With DFT-r2SCAN, we obtain for MnCu4Zn5 (space group P4/mmm) a nearest neighbours (Cu–Zn) of 2.53 Å and a nearest neighbours (Mn–Zn) of 2.69 Å.
With r²SCAN+U+rVV10, we obtain for Cu2NpCl6 (space group P2_1/c) a nearest neighbours (Cu–Cl) of 2.26 Å and a nearest neighbours (Np–Cl) of 2.60 Å.
Calculations on RhAu4 (space group I4/m) with DFT-r2SCAN yield a nearest neighbours (Au–Au) of 2.84 Å and a nearest neighbours (Rh–Au) of 2.85 Å.
With DFT-r2SCAN, we obtain for Ru2Rh3Pt3 (space group Immm) a nearest neighbours (Ru–Rh) of 2.66 Å, a nearest neighbours (Ru–Pt) of 2.68 Å and a nearest neighbours (Rh–Pt) of 2.71 Å.
Calculations on CsV2S3 (space group Cmcm) with r²SCAN+rVV10 yield a nearest neighbours (V–S) of 2.25 Å and a nearest neighbours (Cs–S) of 3.61 Å.
With DFT-r2SCAN, we obtain for Ti4NiSb2 (space group I4/mcm) a nearest neighbours (Ni–Ni) of 2.39 Å, a nearest neighbours (Ti–Ni) of 2.57 Å and a nearest neighbours (Ti–Sb) of 2.82 Å.
With DFT-r2SCAN, we obtain for MgMo4Rh5 (space group P4/mmm) a nearest neighbours (Mo–Rh) of 2.66 Å and a nearest neighbours (Mg–Rh) of 2.74 Å.
With DFT-r2SCAN, we obtain for La5RhIr2 (space group Cmcm) a nearest neighbours (La–Ir) of 2.77 Å and a nearest neighbours (La–Rh) of 2.78 Å.
With DFT-r2SCAN, we obtain for La3ScSn2 (space group Immm) a nearest neighbours (Sc–Sn) of 3.20 Å and a nearest neighbours (La–Sn) of 3.32 Å.
With DFT-r2SCAN, we obtain for Sr4RhGa3 (space group Pmm2) a nearest neighbours (Rh–Ga) of 2.47 Å, a nearest neighbours (Ga–Ga) of 2.58 Å, a nearest neighbours (Sr–Rh) of 3.15 Å and a nearest neighbours (Sr–Ga) of 3.24 Å.
Calculations on SrCo2SbF8 (space group P-1) with r²SCAN+U yield a nearest neighbours (Co–F) of 2.08 Å, a nearest neighbours (Sb–F) of 2.24 Å and a nearest neighbours (Sr–F) of 2.45 Å.
With r²SCAN+rVV10, we obtain for C10H12N2 (space group Cc) a nearest neighbours (H–N) of 1.03 Å, a nearest neighbours (C–H) of 1.08 Å, a nearest neighbours (C–N) of 1.30 Å and a nearest neighbours (C–C) of 1.39 Å.
Calculations on Y2W2Si2C (space group C2/m) with DFT-r2SCAN yield a nearest neighbours (W–C) of 2.01 Å, a nearest neighbours (Si–Si) of 2.46 Å and a nearest neighbours (Y–C) of 2.61 Å.
With DFT-r2SCAN, we obtain for Ca2MgIr2Al (space group Ibam) a nearest neighbours (Ir–Al) of 2.50 Å, a nearest neighbours (Mg–Ir) of 2.66 Å and a nearest neighbours (Ca–Ir) of 2.99 Å.
With r²SCAN+rVV10, we obtain for CsAg2BiCl6 (space group R3) a nearest neighbours (Ag–Cl) of 2.66 Å, a nearest neighbours (Bi–Cl) of 2.68 Å and a nearest neighbours (Cs–Cl) of 3.36 Å.
Calculations on Ta3CrGa2C2 (space group P3m1) with DFT-r2SCAN yield a nearest neighbours (Cr–C) of 2.02 Å, a nearest neighbours (Ta–C) of 2.16 Å, a nearest neighbours (Cr–Ga) of 2.73 Å and a nearest neighbours (Ta–Ga) of 2.80 Å.
With DFT-r2SCAN, we obtain for MgCu2Ga (space group P6_3/mmc) a nearest neighbours (Cu–Ga) of 2.48 Å and a nearest neighbours (Mg–Cu) of 2.64 Å.
Calculations on Mg2GaAl (space group C2/m) with DFT-r2SCAN yield a nearest neighbours (Mg–Ga) of 2.88 Å and a nearest neighbours (Al–Al) of 2.92 Å.
Calculations on Y6P5Br (space group C2/m) with DFT-r2SCAN yield a nearest neighbours (Y–P) of 2.70 Å and a nearest neighbours (Y–Br) of 3.01 Å.
With r²SCAN+U, we obtain for AgCu2InF8 (space group I-4) a nearest neighbours (Cu–F) of 1.90 Å, a nearest neighbours (In–F) of 2.14 Å and a nearest neighbours (Ag–F) of 2.40 Å.
Calculations on CaCuGa (space group Pnma) with DFT-r2SCAN yield a nearest neighbours (Cu–Ga) of 2.56 Å and a nearest neighbours (Ca–Cu) of 3.00 Å.
Calculations on Ti4Co5Ni (space group P4/mmm) with DFT-r2SCAN yield a nearest neighbours (Co–Ni) of 2.48 Å and a nearest neighbours (Ti–Co) of 2.52 Å.
Calculations on Tl3La3HfS8 (space group R-3m) with r²SCAN+rVV10 yield a nearest neighbours (Hf–S) of 2.59 Å, a nearest neighbours (La–S) of 2.85 Å and a nearest neighbours (Tl–S) of 3.21 Å.
Calculations on La6Au5Zn (space group Immm) with DFT-r2SCAN yield a nearest neighbours (La–Au) of 3.12 Å and a nearest neighbours (La–Zn) of 3.28 Å.
Calculations on Hf2BBi (space group P6_3/mmc) with DFT-r2SCAN yield a nearest neighbours (Hf–B) of 2.37 Å and a nearest neighbours (Hf–Bi) of 3.11 Å.
With DFT-r2SCAN, we obtain for Sr2AuZn3 (space group Fmmm) a nearest neighbours (Zn–Zn) of 2.56 Å, a nearest neighbours (Au–Zn) of 2.62 Å, a nearest neighbours (Sr–Au) of 3.32 Å and a nearest neighbours (Sr–Zn) of 3.35 Å.
With DFT-r2SCAN, we obtain for Ba3Sn4Ge2 (space group C2/m) a nearest neighbours (Sn–Ge) of 2.76 Å and a nearest neighbours (Ba–Ge) of 3.29 Å.
Calculations on RbK2YCl6 (space group R3) with r²SCAN+rVV10 yield a nearest neighbours (Y–Cl) of 2.64 Å, a nearest neighbours (K–Cl) of 3.04 Å and a nearest neighbours (Rb–Cl) of 3.14 Å.
Calculations on BaCd(SO4)2 (space group C2/m) with DFT-r2SCAN yield a nearest neighbours (S–O) of 1.46 Å, a nearest neighbours (Cd–O) of 2.24 Å and a nearest neighbours (Ba–O) of 2.73 Å.
Calculations on C13H14O5 (space group P2_1) with r²SCAN+rVV10 yield a nearest neighbours (H–O) of 0.98 Å, a nearest neighbours (C–H) of 1.08 Å, a nearest neighbours (C–C) of 1.39 Å and a nearest neighbours (C–O) of 1.40 Å.
Calculations on Cs2NaP7 (space group P2_1/c) with r²SCAN+rVV10 yield a nearest neighbours (P–P) of 2.13 Å, a nearest neighbours (Na–P) of 2.89 Å and a nearest neighbours (Cs–P) of 3.52 Å.
With DFT-r2SCAN, we obtain for Y5Cu4Au (space group P4/mmm) a nearest neighbours (Y–Cu) of 3.00 Å and a nearest neighbours (Y–Au) of 3.08 Å.